DFT results

the reaction SiHCl* → SiH* + Cl* on Co/Si-terminated CoSi(100)
functional: optB88-vdW//rev-vdW-DF2
remark: not checked against measurements
reaction energy relative to isolated adsorbed species, without coadsorbate interactions: 0.16 eV

surface reaction CH3CHCH_ads → CH3CCH_ads + H_ads on tetragonal MoSi2(110) terminated by both Mo and Si atoms
functional: RPBE//rev-vdW-DF2
remark: not checked against measurements
reaction energy relative to isolated adsorbed species, without coadsorbate interactions: -0.24 eV

clean Ge(001)-2×1 at an in-plane strain of −3.0%, reaction BH3(g) → BH2* + H* (dissociative adsorption) at the two atoms of one dimer (bare Ge and bare Ge), lateral cell area of 2.41 nm²
functional: rev-vdW-DF2//r²SCAN+rVV10
remark: not checked against measurements; other bonds change too
energy change on going from the separated reactants to the product: -1.17 eV

IrCl(CO)3* → Ir(CO)3* + Cl* on Ir(111)
functional: RPBE//rev-vdW-DF2
remark: this method puts whole depositions too far uphill
reaction energy relative to isolated adsorbed species, without coadsorbate interactions: -0.35 eV

CH3NH2* dissociation into CH3* and NH2* on the Al/Co-terminated CoAl(110) surface
functional: optB88-vdW//rev-vdW-DF2
remark: not checked against measurements
reaction energy relative to isolated adsorbed species, without coadsorbate interactions: -0.36 eV

the reaction TiI3* → TiI2* + I* on Si-terminated TiSi(210) (axes b < c < a)
functional: RPBE//rev-vdW-DF2
remark: this method puts whole depositions too far uphill
reaction energy relative to isolated adsorbed species, without coadsorbate interactions: 0.46 eV

elementary step RuCl2(CO)3* + * → RuCl2(CO)2* + CO* on Al-terminated RuAl(100)
functional: RPBE//rev-vdW-DF2
remark: this method puts whole depositions too far uphill
reaction energy relative to isolated adsorbed species, without coadsorbate interactions: 0.10 eV

the reaction Mo(NH)(CO)2* → Mo(NH)(CO)* + CO* on Mo/N-terminated β-Mo2N(001)
functional: rev-vdW-DF2
remark: this method puts whole depositions too far uphill
reaction energy relative to isolated adsorbed species, without coadsorbate interactions: -0.02 eV

CH3N(C)CH2* → CH3N(C)CH* + H* on W(110)
functional: RPBE//rev-vdW-DF2
remark: not checked against measurements
reaction energy relative to isolated adsorbed species, without coadsorbate interactions: -0.40 eV

reaction AlCpCl* → AlCl* + (Cp)* on Al/Rh-terminated RhAl(110)
functional: rev-vdW-DF2
remark: this method puts whole depositions too far uphill
reaction energy relative to isolated adsorbed species, without coadsorbate interactions: 0.06 eV

AlN(0001) surface with hydrogen adatoms, reaction Mg(C5H5)2(g) + H* → MgC5H5* + C5H6(g) (exchange with a surface group; the molecule's C atom bonds to the surface group's H atom, and the rest of the molecule stays on the surface) at a surface Al atom, 75% H coverage of the top-layer atoms, lateral cell area 1.00 nm²
functional: r²SCAN+rVV10
remark: not checked against measurements; the product isn't quite the equation's
ΔE_rxn from the separated reactants to the adsorbed products, prior to desorption: -2.65 eV

bare Cu(111) surface, reaction MoOCl4 → MoOCl3* + Cl* (dissociative adsorption), lateral cell area of 0.88 nm²
functional: rev-vdW-DF2//r²SCAN+rVV10
remark: not checked against measurements
energy change on going from the separated reactants to the product: -2.18 eV
reaction energy relative to the separated reactants, product at the best site found: -2.32 eV

wurtzite CoO(0001) with 5.7 bridging OH per nm² (a model of native cobalt oxide), reaction Ru(dmbd)(CO)3 → C9H9O3Ru* + H* (by C-H scission; Ru(dmbd)(CO)3 = tricarbonyl(2,3-dimethylbutadiene)ruthenium), slab cell with a surface area of 1.40 nm²
functional: rev-vdW-DF2//r²SCAN+rVV10
remark: not checked against measurements; this method nearly closes the oxide's gap
ΔE, separated reactants → adsorbed products: 0.03 eV

bare Mo(110) surface, reaction MoOCl4 → MoOCl3* + Cl* at a full inhibitor layer of trimethoxy(propyl)silane (bound by Si(nPr)(OMe)3 → SiC5H13O2* + CH2O* + ½ H2; 2.0 per nm²), slab cell with a surface area of 1.54 nm²
functional: r²SCAN+rVV10
remark: not checked against measurements; the inhibitors move aside, over an unknown barrier
ΔE, separated reactants → adsorbed products: -4.11 eV

amorphous SiOCN with 11% H (modelled as Si40O40N18C10H14), reaction Si-N + HCl → Si-Cl + H-N of one molecule with one Si-N bond, mean over 3 typical bonds
functional: rev-vdW-DF2 on r²SCAN+rVV10 geometries
remark: the same calculation in r2SCAN+rVV10 missed its lab check on reaction energies; the glass is a bond-switching model; many such bonds gave no path; at some sites the attacked bond doesn't fully break
energy change on reaction, starting from the free gas and the gas-free glass (negative when favoured): 0.96 eV

H-covered Si(001)-2×1, with its top three layers of Ge, reaction H* + H* → H2(g) (recombinative desorption; both atoms leave one Ge atom) with both atoms from the first of two neighbouring top atoms that aren't dimerised (GeH-H and GeH-H), lateral cell area of 2.36 nm²
functional: HSE06-D3(BJ)//r²SCAN+rVV10
remark: not checked against measurements
ΔE to the non-interacting products (reaction energy): 0.88 eV
E_rxn, adsorbed final state, no desorption: 1.03 eV

amorphous HfO2 surface bearing 6.7 OH groups per nm², reaction [C6H6N]* + HfCl4 → Cl* + [C6H6N]HfCl3 at a full inhibitor layer of aniline (bound by aniline + OH* → C6H6N* + H2O; 4.2 per nm²), slab cell with a surface area of 1.19 nm²
functional: optB88-vdW//r²SCAN+rVV10
remark: not checked against measurements; one patch of a glass that a learned potential made
ΔE, separated reactants → adsorbed products: -0.92 eV
net reaction energy with reactants and products at infinite separation: 0.13 eV

Ru(0001) with 1.0×10¹⁴ Cl/cm² on its terrace, etch step *RuCl2 + *Cl → RuCl3(g) (the Ru is an adatom, and takes Cl from the terrace), A = 1.01 nm² per surface cell
functional: RPBE//r²SCAN+rVV10
remark: not checked against measurements
E(adsorbed product, lowest form found) − E(reactant state): 0.87 eV

amorphous SiO2 surface bearing 4.1 OH groups per nm², reaction Mo(cht)(CO)3 → Mo(cht)(CO)2* + CO (Mo(cht)(CO)3 = tricarbonyl(cycloheptatriene)molybdenum) at a full inhibitor layer of (dimethylamino)trimethylsilane (bound by SiMe3(NMe2) + H* → SiC3H9* + C2H7N; 2.8 per nm²), less one molecule per cell,, slab cell with a surface area of 1.45 nm²
functional: rev-vdW-DF2//r²SCAN+rVV10
remark: not checked against measurements; one patch of a glass that a learned potential made; the slab has a lower form
ΔE, separated reactants → adsorbed products: 0.95 eV
net reaction energy with reactants and products at infinite separation: 1.07 eV

reaction RhCp(CO)* → Rh(Cp)* + CO* on Si-terminated MnP-type RhSi(011) (axes b < a < c)
functional: RPBE//rev-vdW-DF2
remark: this method puts whole depositions too far uphill
reaction energy relative to isolated adsorbed species, without coadsorbate interactions: -0.27 eV

CH3CHCH* -> CH2CHCH* + H* on δ-Ni2Si(100) with Ni termination, in the b < a < c setting
functional: r²SCAN+rVV10//rev-vdW-DF2
remark: not checked against measurements
reaction energy relative to isolated adsorbed species, without coadsorbate interactions: 0.34 eV

decomposition SiH3F* → SiH3* + F* over Si-terminated IrSi(011), indexed with b < a < c
functional: RPBE//rev-vdW-DF2
remark: not checked against measurements
reaction energy relative to isolated adsorbed species, without coadsorbate interactions: -1.50 eV

reaction Pt(MeCp)(CH3)3* + H* → Pt(CH3)3* + MeCpH* on Si-terminated PtSi(011) (axes b < a < c), MeCpH: 1-methylcyclopentadiene
functional: rev-vdW-DF2
remark: this method puts whole depositions too far uphill
reaction energy relative to isolated adsorbed species, without coadsorbate interactions: -2.07 eV

the reaction SiHBr* → SiBr* + H* on Si-terminated NbSi2(10-12)
functional: rev-vdW-DF2
remark: not checked against measurements
reaction energy relative to isolated adsorbed species, without coadsorbate interactions: -0.45 eV

conversion of adsorbed Ti(NH)Br4 to adsorbed Ti(HBr)NBr3 on the N/Ti-terminated TiN(100) surface
functional: rev-vdW-DF2
remark: this method puts whole depositions too far uphill
reaction energy relative to isolated adsorbed species, without coadsorbate interactions: 1.39 eV

scission of surface-bound CC(CF3)O into surface-bound CF3CO and a carbon adatom on Rh(211)
functional: optB88-vdW//rev-vdW-DF2
remark: not checked against measurements
reaction energy relative to isolated adsorbed species, without coadsorbate interactions: -0.03 eV

amorphous Al2O3 surface bearing 7.2 OH groups per nm², reaction phenol → OPh* + H* (by O-H scission), slab cell with a surface area of 1.11 nm²
functional: rev-vdW-DF2//r²SCAN+rVV10
remark: not checked against measurements; one patch of a glass that a learned potential made; the slab has a lower form
ΔE, separated reactants → adsorbed products: -1.09 eV

reaction Ti(CH3)Cl3* + Al* → Ti(CH3)Cl2* + AlCl* on Al-terminated γ-TiAl(110)
functional: optB88-vdW//rev-vdW-DF2
remark: this method puts whole depositions too far uphill
reaction energy relative to isolated adsorbed species, without coadsorbate interactions: -0.36 eV

loss of one I atom from adsorbed SiCl3I to the surface, forming SiCl3* and I*, on Si-terminated WSi2(112) in the tetragonal phase
functional: r²SCAN+rVV10//rev-vdW-DF2
remark: not checked against measurements
reaction energy relative to isolated adsorbed species, without coadsorbate interactions: -1.80 eV

ring opening of adsorbed cyclo[CCHCHCHCH] to adsorbed CHCHCHCHC on the mixed Al/Ni-terminated NiAl(110) surface
functional: RPBE//rev-vdW-DF2
remark: not checked against measurements
reaction energy relative to isolated adsorbed species, without coadsorbate interactions: 0.19 eV

CH3CH(ads) → CH3(ads) + CH(ads) on Al-terminated theta-CuAl2(001)
functional: RPBE//rev-vdW-DF2
remark: not checked against measurements
reaction energy relative to isolated adsorbed species, without coadsorbate interactions: -0.19 eV

amorphous silicon nitride with excess silicon and 13 at.% incorporated H (SiN:H, simulated as Si52N56H16), reaction Si-Si + H2O → Si-OH + H-Si of one molecule with one Si-Si bond, min. found across such bonds
functional: PBE0-D3(BJ) on r²SCAN+rVV10 geometries
remark: the same calculation in r2SCAN+rVV10 missed its lab check on reaction energies; the glass is a bond-switching model
energy change on reaction, starting from the free gas and the gas-free glass (negative when favoured): -2.86 eV